With rev-vdW-DF2, we obtain for the band of the torsion of CH3 bonded to C (mixed with the skeletal bend at N bonded to two C and Hf; 2 modes per cell) at the reacting site after the step O-H* + Hf(NEt2)4 → O-Hf(NEt2)3* + HNEt2 on α-cristobalite SiO2(101) with 4.9 single silanols per nm² (1.6 nm² cell) (remark: not checked against measurements; the product may have lower forms; less sure, as it couples to atoms that were held) an IR band intensity per simulation cell (electric field along the surface normal) of 0.1 km/mol.